Calculated properties

r2SCAN meta-GGA predicts that NaRb2AsO4 (P21/m) has a magnitude of e²qQ/h at the As site of 9.97 MHz and a highest-frequency As NQR line of 5.29 MHz.
r2SCAN meta-GGA gives ZnKCsH4 (Cmcm) a magnitude of e²qQ/h at the K site of 4.68 MHz, a highest-frequency K NQR line of 2.35 MHz, an electric field gradient Vzz at Zn of -0.95 ×10²¹ V/m², an asymmetry parameter η of the Zn EFG tensor of 0.59, a magnitude of e²qQ/h at the Zn site of 2.80 MHz and a highest-frequency Zn NQR line of 0.793 MHz.
r2SCAN meta-GGA gives åkermanite (MgCa2Si2O7) a magnitude of e²qQ/h at the Mg site of 2.21 MHz, a highest-frequency Mg NQR line of 0.663 MHz, an electric field gradient Vzz at Si of 3.81 ×10²¹ V/m² and an asymmetry parameter η of the Si EFG tensor of 0.75.
r2SCAN meta-GGA predicts that ZnZr4Sc (P4/mmm) has a magnitude of e²qQ/h at the Zn site of 3.85 MHz and a highest-frequency Zn NQR line of 1.16 MHz.
r²SCAN+rVV10 predicts that C10H18AuClCuN4O4 (C2221) has a magnitude of e²qQ/h at the Cl site of 0.455 MHz and a highest-frequency Cl NQR line of 0.240 MHz.
r²SCAN+rVV10 predicts that MgSrRb2I6 (R-3) has a magnitude of e²qQ/h at the Sr site of 11.1 MHz, a highest-frequency Sr NQR line of 1.86 MHz, an electric field gradient Vzz at Mg of 0.09 ×10²¹ V/m², an asymmetry parameter η of the Mg EFG tensor of 0.00, a magnitude of e²qQ/h at the Mg site of 0.435 MHz and a highest-frequency Mg NQR line of 0.131 MHz.
r²SCAN+U predicts that RbCaUI6 (P-31c) has a magnitude of e²qQ/h at the Ca site of 0.149 MHz, a highest-frequency Ca NQR line of 0.032 MHz, an electric field gradient Vzz at I of -12.2 ×10²¹ V/m², an asymmetry parameter η of the I EFG tensor of 0.40, a magnitude of e²qQ/h at the I site of 203 MHz and a highest-frequency I NQR line of 59.2 MHz.
r²SCAN+U predicts that rutile VO2 (P42/mnm) has a magnitude of e²qQ/h at the O site of 1.62 MHz and a highest-frequency O NQR line of 0.481 MHz.
r²SCAN+rVV10 gives CaNaI3 (P-6c2) a magnitude of e²qQ/h at the Ca site of 0.523 MHz, a highest-frequency Ca NQR line of 0.112 MHz, an electric field gradient Vzz at I of -11.9 ×10²¹ V/m², an asymmetry parameter η of the I EFG tensor of 0.23, a magnitude of e²qQ/h at the I site of 198 MHz and a highest-frequency I NQR line of 58.7 MHz.
r2SCAN meta-GGA predicts that Ca3La3B5O15 (P63mc) has a magnitude of e²qQ/h at the La site of 39.7 MHz and a highest-frequency La NQR line of 8.45 MHz.
r²SCAN+U+rVV10 gives CsRb2CrCl6 (P21/c) a magnitude of e²qQ/h at the Rb site of 9.56 MHz, a highest-frequency Rb NQR line of 5.20 MHz, an electric field gradient Vzz at Cr of 0.83 ×10²¹ V/m², an asymmetry parameter η of the Cr EFG tensor of 0.87, a magnitude of e²qQ/h at the Cr site of 3.01 MHz and a highest-frequency Cr NQR line of 1.68 MHz.
r²SCAN+rVV10 gives Hg3K2Ge2Te8 (C2) a magnitude of e²qQ/h at the Ge site of 11.3 MHz and a highest-frequency Ge NQR line of 1.86 MHz.
r2SCAN meta-GGA gives Hf4MgN5 (I4/m) a magnitude of e²qQ/h at the Hf site of 242 MHz and a highest-frequency Hf NQR line of 50.3 MHz.
r2SCAN meta-GGA gives ZrAsS (Immm) a magnitude of e²qQ/h at the As site of 147 MHz, a highest-frequency As NQR line of 75.6 MHz, an electric field gradient Vzz at S of -1.56 ×10²¹ V/m², an asymmetry parameter η of the S EFG tensor of 0.05, a magnitude of e²qQ/h at the S site of 2.62 MHz and a highest-frequency S NQR line of 1.31 MHz.
r2SCAN meta-GGA gives Zn2Au6Ni (C2/m) a magnitude of e²qQ/h at the Zn site of 1.29 MHz and a highest-frequency Zn NQR line of 0.360 MHz.
r2SCAN meta-GGA predicts that RuCo3Hf2 (P63/mmc) has a magnitude of e²qQ/h at the Co site of 9.11 MHz, a highest-frequency Co NQR line of 1.94 MHz, an electric field gradient Vzz at Ru of -4.08 ×10²¹ V/m², an asymmetry parameter η of the Ru EFG tensor of 0.00, a magnitude of e²qQ/h at the Ru site of 45.3 MHz and a highest-frequency Ru NQR line of 13.6 MHz.